DFT results

The reaction HfCl4 → HfCl3* + Cl* at a full inhibitor layer of aniline (bound by aniline → aniline*; 3.3 per nm²), less one molecule per cell, on amorphous HfO$_2$ with a surface F density of 6.7 nm⁻² (1.19 nm² cell, gas at 10 Pa) was studied in transition-state theory on r²SCAN+rVV10 (remark: not checked against measurements; a lower path may exist; from a constrained structure, not a true saddle; in the adsorbed product the ligand only bridges to the surface; one patch of a glass that a learned potential made; the product can fall back, so it assumes a further step that takes 1 s; the rate leaves out the wait in a deeper state, so may be far too fast; the slab has a lower form; the top may be a constrained point on the way into the layer; the top of the way in, as none of the reaction's own was located; with estimated vibrations), where its log10 of the net rate per site in s⁻¹, ignoring competing reactions (150 °C) equals 4.0, its log10 of the net rate per site in s⁻¹, ignoring competing reactions (250 °C) equals 3.5 and its log10 of the net rate per site in s⁻¹, ignoring competing reactions (350 °C) equals 0.9.
The reaction Ru(EtCp)2 → C14H17Ru* + H* (by C-H scission, on the surface's metal atoms; Ru(EtCp)2 = bis(ethylcyclopentadienyl)ruthenium) at a full inhibitor layer of diethyl disulfide (bound by Et2S2 → 2 C2H5S*; 2.8 per nm²) on clean TiN(100) (1.78 nm² cell, gas at 10 Pa) was studied in transition-state theory on r²SCAN+rVV10 (remark: not checked against measurements; from a constrained structure, not a true saddle; its electronic state is in doubt; the final products' energy is unknown; with estimated vibrations), where its log10 of the net rate per site in s⁻¹, ignoring competing reactions (150 °C) equals -25.6, its log10 of the net rate per site in s⁻¹, ignoring competing reactions (250 °C) equals -20.9 and its log10 of the net rate per site in s⁻¹, ignoring competing reactions (350 °C) equals -17.6.
The reaction O-H* + MoCl5 → O-MoCl4* + HCl at a full inhibitor layer of (dimethylamino)trimethylsilane (bound by SiMe3(NMe2) + H* → SiC3H9* + C2H7N; 2.5 per nm²), less one molecule per cell, on α-cristobalite SiO$_2$(101) surface with a single-silanol density of 4.9 nm⁻² (1.63 nm² cell, gas at 10 Pa) was studied in transition-state theory on r²SCAN+rVV10 (remark: not checked against measurements; an unconfirmed saddle; with estimated vibrations), where its log10 of the net rate per site in s⁻¹, ignoring competing reactions (250 °C) equals 0.7, its log10 of the net rate per site in s⁻¹, ignoring competing reactions (400 °C) equals 0.1 and its log10 of the net rate per site in s⁻¹, ignoring competing reactions (550 °C) equals -0.2.
Within transition-state theory on rev-vdW-DF2//r²SCAN+rVV10, the reaction Hf(NMe2)4 → C8H23HfN4* + H* (by C-H scission; Hf(NMe2)4 = tetrakis(dimethylamido)hafnium) at a full inhibitor layer of pentanenitrile (bound by BuCN → C5H8N* + ½ H2; 2.7 per nm²) on W (110), bare (1.48 nm² cell, gas at 10 Pa) (remark: not checked against measurements; a product has no bond to the surface, and might desorb; assumes that the H is carried off; with estimated vibrations) is found to have a log10 of the net rate per site in s⁻¹, ignoring competing reactions (150 °C) of -9.6, a log10 of the net rate per site in s⁻¹, ignoring competing reactions (250 °C) of -9.0 and a log10 of the net rate per site in s⁻¹, ignoring competing reactions (350 °C) of -8.6.
The reaction Mo(CO)6 → Mo(CO)5* + CO* (and then CO leaves to the gas) on Cu(100) with 0.5 ML Cl in fourfold hollows, c(2×2) (1.01 nm² cell, gas at 10 Pa) was studied in transition-state theory on optB88-vdW//r²SCAN+rVV10 (remark: r2SCAN+rVV10 missed its lab check on sticking probabilities; an upper limit), where its log10 of the net rate per site in s⁻¹, ignoring competing reactions (150 °C) equals -10.8, its log10 of the net rate per site in s⁻¹, ignoring competing reactions (250 °C) equals -8.6, its log10 of the net rate per site in s⁻¹, ignoring competing reactions (350 °C) equals -7.1 and its log10 of the net rate per site in s⁻¹, ignoring competing reactions (450 °C) equals -6.0.
The reaction O-H* + HfCl4 → O-HfCl3* + HCl at a full inhibitor layer of 3-hexyne (bound by hexyne + H* → C6H11*; 2.8 per nm²) on wurtzite-type CoO(0001) surface with a bridging OH coverage of 5.7 nm⁻² (model of the native oxide of Co) (1.40 nm² cell, gas at 10 Pa) was studied in transition-state theory on optB88-vdW//r²SCAN+rVV10 (remark: not checked against measurements; from a constrained structure, not a true saddle; the separated products may be too high; the true top may be higher; this method nearly closes the oxide's gap; with estimated vibrations), where its log10 of the net rate per site in s⁻¹, ignoring competing reactions (150 °C) equals -5.7, its log10 of the net rate per site in s⁻¹, ignoring competing reactions (250 °C) equals -4.8 and its log10 of the net rate per site in s⁻¹, ignoring competing reactions (350 °C) equals -4.2.
Within transition-state theory on r²SCAN+rVV10, the reaction Ru(tmm)(CO)3 → C7H5O3Ru* + H* (by C-H scission; Ru(tmm)(CO)3 = tricarbonyl(trimethylenemethane)ruthenium) at a full inhibitor layer of butylsilane (bound by SiH3(nBu) → SiC4H10* + H2; 6.3 per nm²) on Ru (0001), bare (1.57 nm² cell, gas at 10 Pa) (remark: not checked against measurements; a surface atom is drawn up, over an unknown barrier; from a constrained structure, not a true saddle; the final products' energy is unknown; the reference layer relaxed to a lower form; with estimated vibrations) is found to have a log10 of the net rate per site in s⁻¹, ignoring competing reactions (150 °C) of -97.7, a log10 of the net rate per site in s⁻¹, ignoring competing reactions (250 °C) of -79.2 and a log10 of the net rate per site in s⁻¹, ignoring competing reactions (350 °C) of -66.7.
Within transition-state theory on optB88-vdW//r²SCAN+rVV10, the reaction Mo(cht)(CO)2* + H2 → Mo(cht)(CO)2(H2) (which leaves the surface) on β-Si3N4(0001) with 6.0 OH and 6.0 NH per nm², carrying the product of Mo(cht)(CO)3 → Mo(cht)(CO)2* + CO (1.50 nm² cell, gas at 10 Pa) (remark: not checked against measurements; the precursor's own reaction is doubtful; the slab has a lower form) is found to have a log10 of the net rate per site in s⁻¹, ignoring competing reactions (150 °C) of -4.0, a log10 of the net rate per site in s⁻¹, ignoring competing reactions (250 °C) of -2.5, a log10 of the net rate per site in s⁻¹, ignoring competing reactions (350 °C) of -1.5 and a log10 of the net rate per site in s⁻¹, ignoring competing reactions (450 °C) of -0.7.
The reaction O-H* + HfCl4 → O-HfCl3* + HCl at a full inhibitor layer of aniline (bound by aniline + OH* → C6H6N* + H2O; 3.3 per nm²) on hydroxylated (0001) face of hexagonal La$_2$O$_3$ at an areal OH density of 10.0 nm⁻² (1.20 nm² cell, gas at 10 Pa) was studied in transition-state theory on rev-vdW-DF2//r²SCAN+rVV10 (remark: not checked against measurements; from a constrained structure, not a true saddle; the slab has a lower form; the surface has many forms, and lower ones may exist; with estimated vibrations), where its log10 of the net rate per site in s⁻¹, ignoring competing reactions (150 °C) equals -9.5, its log10 of the net rate per site in s⁻¹, ignoring competing reactions (250 °C) equals -7.7 and its log10 of the net rate per site in s⁻¹, ignoring competing reactions (350 °C) equals -6.5.
Within transition-state theory on optB88-vdW//r²SCAN+rVV10, the reaction Hf(NMe2)4 → Hf(NMe2)3* + NMe2* (Hf(NMe2)4 = tetrakis(dimethylamido)hafnium) at a full inhibitor layer of (dimethylamino)trimethylsilane (bound by SiMe3(NMe2) → SiC5H14N* + H*; 2.7 per nm²) on adsorbate-free (111) surface of CoSi$_2$ whose outermost trilayer is Si-Co-Si (1.10 nm² cell, gas at 10 Pa) (remark: not checked against measurements; a surface atom is drawn up, over an unknown barrier; from a constrained structure, not a true saddle; the final products' energy is unknown; with estimated vibrations) is found to have a log10 of the net rate per site in s⁻¹, ignoring competing reactions (150 °C) of -48.7, a log10 of the net rate per site in s⁻¹, ignoring competing reactions (250 °C) of -40.9 and a log10 of the net rate per site in s⁻¹, ignoring competing reactions (350 °C) of -35.5.
Within transition-state theory on r²SCAN+rVV10, the reaction Ru(tmm)(CO)3 → Ru(tmm)(CO)3* (between the inhibitors; Ru(tmm)(CO)3 = tricarbonyl(trimethylenemethane)ruthenium) at a full inhibitor layer of trimethoxy(propyl)silane (bound by Si(nPr)(OMe)3 → SiC6H15O3* + ½ H2; 1.4 per nm²) on Co (0001), bare (1.47 nm² cell, gas at 10 Pa) (remark: not checked against measurements; from a constrained structure, not a true saddle; the top may be a constrained point on the way into the layer; with estimated vibrations) is found to have a log10 of the net rate per site in s⁻¹, ignoring competing reactions (150 °C) of 0.5, a log10 of the net rate per site in s⁻¹, ignoring competing reactions (250 °C) of 0.2 and a log10 of the net rate per site in s⁻¹, ignoring competing reactions (350 °C) of 0.1.
Within transition-state theory on rev-vdW-DF2//r²SCAN+rVV10, the reaction [C4H9S]* + Si(NCO)4 → NCO* + [C4H9S]Si(NCO)3 at a full inhibitor layer of butanethiol (bound by BuSH → C4H9S* + ½ H2; 5.9 per nm²) on Mo (110), bare (1.54 nm² cell, gas at 10 Pa) (remark: not checked against measurements; from a constrained structure, not a true saddle; its electronic state is in doubt; the top may be a constrained point on the way into the layer; with estimated vibrations) is found to have a log10 of the net rate per site in s⁻¹, ignoring competing reactions (150 °C) of -32.4, a log10 of the net rate per site in s⁻¹, ignoring competing reactions (250 °C) of -27.4 and a log10 of the net rate per site in s⁻¹, ignoring competing reactions (350 °C) of -24.0.
The reaction Ge-H* + PH2(tBu) → Ge-PH2* + isobutane (PH2(tBu) = (tert-butyl)phosphine) on Si0.5Ge0.5(100)-(2×1), with one H on each dimer atom (1.22 nm² cell, gas at 10 Pa) was studied in transition-state theory on rev-vdW-DF2//r²SCAN+rVV10 (remark: this method missed its lab check on sticking probabilities; a lower path may exist; a structure isn't fully relaxed; one random arrangement of the alloy; with estimated vibrations), where its log10 of the net rate per site in s⁻¹, ignoring competing reactions (150 °C) equals -28.1, its log10 of the net rate per site in s⁻¹, ignoring competing reactions (250 °C) equals -22.7, its log10 of the net rate per site in s⁻¹, ignoring competing reactions (350 °C) equals -19.1 and its log10 of the net rate per site in s⁻¹, ignoring competing reactions (450 °C) equals -16.4.
Within transition-state theory on r²SCAN+rVV10, the reaction BuSH → SBu* + H* (by S-H scission, on the surface's metal atoms; BuSH = butanethiol) on bare cubic TaN(100), distorted (1.54 nm² cell, gas at 10 Pa) (remark: this method missed its lab check on sticking probabilities; a structure isn't fully relaxed; its electronic state is in doubt; the ideal slab's distortion is peculiar to this cell) is found to have a log10 of the net rate per site in s⁻¹, ignoring competing reactions (150 °C) of 4.4, a log10 of the net rate per site in s⁻¹, ignoring competing reactions (250 °C) of 4.4, a log10 of the net rate per site in s⁻¹, ignoring competing reactions (350 °C) of 4.3 and a log10 of the net rate per site in s⁻¹, ignoring competing reactions (450 °C) of 4.3.
Within transition-state theory on HSE06-D3(BJ)//r²SCAN+rVV10, the reaction Mo(PhEt)* + H2 → Mo(H2)* + PhEt on amorphous WO3 with 4.1 OH per nm² (a model of tungsten's native oxide), carrying the product of Mo(PhEt)2 → Mo(PhEt)* + PhEt (1.46 nm² cell, gas at 10 Pa) (remark: not checked against measurements; a lower path may exist; from a constrained structure, not a true saddle; one patch of a glass that a learned potential made; the precursor's own reaction is doubtful; with estimated vibrations) is found to have a log10 of the net rate per site in s⁻¹, ignoring competing reactions (150 °C) of -11.5, a log10 of the net rate per site in s⁻¹, ignoring competing reactions (250 °C) of -8.5, a log10 of the net rate per site in s⁻¹, ignoring competing reactions (350 °C) of -6.5 and a log10 of the net rate per site in s⁻¹, ignoring competing reactions (450 °C) of -5.0.